First-principles data

Crystal & Case & Functional & Height of the Ni atom above its initial position at 12.95 fs [Å] & Height of the Ni atom above its initial position at 23.6 fs [Å] & Height of the Ni atom above its initial position at 37.53 fs [Å] & Height of the Ni atom above its initial position at 50.78 fs [Å] & Height of the Ni atom above its initial position at 69.83 fs [Å] & Height of the Ni atom above its initial position at 93.97 fs [Å] \\
\hline
bare Ni(111) & recoil ejection of Ni from the surface, kick along the outward normal to the Ni atom, which has 9 Ni-Ni bonds to the surface and is outermost, 0.62 nm² cell at 0 K, one trajectory after a recoil of 6.479 eV & r2SCAN molecular dynamics & 0.59 & 1.03 & 1.57 & 2.01 & 2.54 & 3.07 \\